{"compound": "clean GaAs(110) surface", "system": "intact adsorbed GaEt3, coverage 0.74 × 10¹⁴ cm⁻²", "method": "r2SCAN on r2SCAN+rVV10 geometries", "remark": "at best metastable, as a reacted form is lower", "vacuum level with the adsorbate relative to that of the adsorbate-free surface [eV]": -0.21}
{"compound": "Ge dangling bond backed by two Si and one Ge near the interface of SiO2 on relaxed Si0.5Ge0.5(001)", "system": "0.5 Å into the Si0.5Ge0.5 from interface 2, total charge 0, reaction: Ge• + HF → Ge-F + H", "method": "HSE06 + transition-state theory with a kT/h prefactor", "remark": "one path at one site in one model; the released atom ends up bonded, not free; not checked against measurements", "log10 of the zero-point-energy-corrected forward reaction frequency in Hz (s⁻¹) at 125 °C": 0.4, "log10 of the zero-point-energy-corrected forward reaction frequency in Hz (s⁻¹) at 400 °C": 5.8, "log10 of the ZPE-corrected reverse rate constant in s⁻¹ at 125 °C": -0.4, "log10 of the ZPE-corrected reverse rate constant in s⁻¹ at 400 °C": 5.3}
{"compound": "an SnS-type monolayer of SiGeSeTe (Si and Se above, Ge and Te below)", "system": "in a form with the polar displacement turned along the zigzag axis, on the polar form's lattice", "method": "DFT-PBEsol", "remark": "not checked against measurements; the gap closes away from the polar form, so it's sensitive to the k-mesh; the gap closes, so it's sensitive to the k-mesh", "E − E_polar [meV per 4-atom cell]": 78.63}
{"compound": "2-atom Co cluster on Si(100)-(2×1):Cl with one Cl on each dimer atom", "system": "lowest-energy motif found, surface reactions not excluded", "method": "r2SCAN+rVV10", "remark": "this method missed its lab check; an atom lies within the surface; the lowest form lies wholly beneath the top layer; it reacts with the surface, and a lower structure may well be missing; the reference is hcp Co, though this method puts fcc lower", "energy per atom above the bulk-metal reference [eV]": 1.11}